{"compound": "OsRuRh₈ intermetallic", "space_group": "No. 10", "method": "SevenNet-0 (machine-learned potential)", "shear modulus (Hill average) [GPa]": 57.68, "Young's modulus (Hill average) [GPa]": 160.8, "highest zone-centre vibration of the computed cell [cm⁻¹]": 217.4, "energy of mixing from RuRh4 and OsRh4 in the R-3m structure [meV/atom]": 1.760, "Poisson's ratio (Hill average)": 0.394, "longitudinal speed of sound in a polycrystal [km/s]": 5.037}
{"compound": "Pb4S3Se", "space_group": "Pmmn", "system": "(100) surface, 10.5 Å film", "method": "HSE12", "theoretical smallest direct gap [eV]": 0.611}
{"compound": "cadmium arsenide (CdAs₂)", "space_group": "No. 14", "system": "(001)-oriented surface, slab thickness = 8.2 Å", "method": "HSEsol", "remark": "doubtful: the cells may differ in a second way, such as a distortion that only some of them made, so their differences needn't come from the stated change", "theoretical band gap [eV]": 0.99, "experimental value": "bulk CdAs2 (I4122): band gap 1.0 eV (approximate value, crystalline)"}
{"compound": "silver aluminum sulfide (AgAlS₂)", "space_group": "No. 156", "system": "Co replacing Ag (CoAg), 25% Co substitution", "method": "MVS", "theoretical widest gap near the Fermi level [eV]": 0.828, "theoretical gap between filled and empty levels [eV]": 0.828, "experimental value": "undoped AgAlS2 (chalcopyrite, I-42d): band gap 3.13 eV"}
{"compound": "ZrP", "space_group": "R3m", "system": "neutral P vacancy (site 1 of 2), 28-atom cell, P-rich", "method": "r2SCAN", "defect formation energy [eV]": 3.87}
{"compound": "ordered Hf₀.₅Ti₁.₅Ni₂GaBi", "space_group": "No. 5", "method": "r2SCAN", "remark": "doubtful", "mean electron mass [electron masses]": 0.74}
{"compound": "Hf₃Pt₂Ag₃ intermetallic", "space_group": "No. 189", "method": "r²SCAN-L", "volume [Å³ per atom]": 19.1}
{"compound": "NbMo₃ intermetallic", "space_group": "No. 71", "method": "LDA", "density of states within about 0.4 eV of the Fermi level [states/eV per atom]": 0.537}
{"compound": "PtCu4Ni2", "space_group": "P-1", "method": "LDA", "remark": "doubtful: it includes the strain energy of another functional's geometry", "energy of formation [eV per atom]": -0.03}
{"compound": "V5Al", "space_group": "C2/m", "system": "Nb substituting for V (site 1 of 3), 1 in 20", "method": "r2SCAN", "lattice constant a [Å]": 4.352, "lattice constant b [Å]": 12.41, "lattice constant c [Å]": 3.068, "mean distance from the doped site to its 8 nearest neighbours [Å]": 2.663, "change in volume per atom [%]": 1.756}
{"compound": "cubic Y2O3", "space_group": "Ia-3", "system": "Ta substituting for Y (site 1 of 2), 1 in 16", "method": "r2SCAN", "substitution energy [eV]": 5.23}
{"compound": "ordered AlAs₀.₂₅Sb₀.₇₅", "space_group": "No. 121", "system": "neutral vacancy on the As sublattice (VAs), supercell size: 32 atoms", "method": "LDA", "remark": "doubtful", "net spin moment of the cell [μB]": 0.003, "largest spin moment on one atom [μB]": 0.001}
{"compound": "Rb2CaZn2Se3S", "space_group": "Cm", "method": "SevenNet-0 (machine-learned potential)", "energy of formation [eV per atom]": -1.21}
{"compound": "Co₃Ag₂Cu₂ intermetallic", "space_group": "No. 160", "system": "(11-20)-oriented surface, slab thickness = 3.9 Å", "method": "MACE-MPA-0 (machine-learned potential)", "surface energy [J/m²]": 1.40}
{"compound": "Fe₂PtPdNi₂ intermetallic", "space_group": "No. 123", "system": "(110)-oriented surface, slab thickness = 5.6 Å", "method": "SevenNet-l3i5 (machine-learned potential)", "surface energy [J/m²]": 2.00}
{"compound": "L11 PtCu", "system": "Sn replacing Pt (SnPt), 1-in-16 replacement", "method": "MS0", "remark": "doubtful: it includes the strain energy of another functional's geometry", "substitution energy [eV]": 0.09}